Crystal  System  Functional  Remark  Result
Al$_{0.2857}$Mg$_{0.1429}$O$_{0.5714}$ glass  H-on-O substitution (HO), avg. over sites, E$_{F}$ = 0 at the VBM, H$_{2}$ and O$_{2}$ molecule references  r2SCAN  the same calculation in HSE06 failed its lab check; a learned potential made the glass  formation energy in charge state +1 2.83 eV; formation energy in charge state 0 6.86 eV; formation energy in charge state -1 10.29 eV
Si$_{0.3333}$O$_{0.6667}$ glass  Cl-on-O substitution (ClO)  HSE06  this method missed its lab check; a learned potential made the glass; HSE06 spreads holes too much in silica  standard deviation over sites of the vertical charge transition level above the VBM, charge -1 to 0 0.08 eV
Hf$_{0.55}$Si$_{0.34}$Al$_{0.11}$O$_{x}$N$_{y}$ glass (N/(N+O) = 0.5)  -  r2SCAN+rVV10  a learned potential made the glass  harmonic c$_{V}$ at 100 K 0.123 J/(g K); harmonic c$_{V}$ at 150 K 0.187 J/(g K); harmonic c$_{V}$ at 200 K 0.242 J/(g K); harmonic c$_{V}$ at 250 K 0.287 J/(g K); harmonic c$_{V}$ at 300 K 0.322 J/(g K); harmonic c$_{V}$ at 400 K 0.371 J/(g K)
amorphous Si71Ba19P10 oxide  -  r2SCAN+rVV10  a learned potential made the glass  average Born effective charge of Ba 2.61 e; average Born effective charge of O -1.67 e; average Born effective charge of P 3.32 e; average Born effective charge of Si 3.22 e